Computed values

We ran rev-vdW-DF2 on Al(C2H5)3 on Al-terminated γ-TiAl(110) with 19.0 Ti nm⁻² preadsorbed (lateral cell area: 1.37 nm²) (remark: the surface itself rearranges; the layer rearranges into a lower form than its reference; it may split as it lands) and found that its work function change upon adsorption, ΔΦ is -0.54 eV and its highest adsorbate normal-mode frequency (harmonic approximation) is 3000 cm^-1. We ran r2SCAN+rVV10 on Si2H6 adsorbate on the clean (111) surface of palladium (coverage 0.95 per nm², reacted: split into 2 × SiH (on Pd) and 4 × H (on Pd), 4 Si-H and 1 Si-Si bonds opened) and found that its adsorption-induced work function change is -0.46 eV. When Al(CH3)3F adsorbed on an aluminum-terminated Al3Ta(110) slab precovered with 8.6 carbon atoms per nm² (lateral cell area: 1.4 nm²) is calculated with rev-vdW-DF2 (remark: the surface itself rearranges; the layer rearranges into a lower form than its reference; the layer has a lower arrangement that the search missed; may include a further rebuilding of the surface), the work function change upon adsorption, ΔΦ is -0.40 eV and the highest adsorbate normal-mode frequency (harmonic approximation) is 3050 cm^-1. When TiCpCl3 adsorbed on Al-terminated Al3Ti(110) precovered with 7.1 CH3 per nm² (1.4 nm² cell) is calculated with rev-vdW-DF2 (remark: an adsorbed state may be short-lived; the layer has a lower arrangement that the search missed; the layer is metastable), the work function change upon adsorption, ΔΦ is -0.32 eV and the highest adsorbate normal-mode frequency (harmonic approximation) is 3169 cm^-1. We ran r2SCAN+rVV10 on NO adsorbate on the clean (111) surface of aluminum (undissociated, 0.91 molecules/nm²) (remark: at best metastable, as a reacted form is lower in r2SCAN+rVV10) and found that its adsorption-induced work function change is 0.33 eV and its magnitude of the net Hirshfeld spin moment on the adsorbate is 0.00 Bohr magnetons. We ran rev-vdW-DF2 on Al(N(CH3)2) adsorbed on Al/Cu-terminated η2-CuAl(001) (axes b < c < a) and found that its work function change upon adsorption at one adsorbate per 1.23 nm² is -0.39 eV and its highest adsorbate normal-mode frequency (harmonic approximation) is 3008 cm^-1.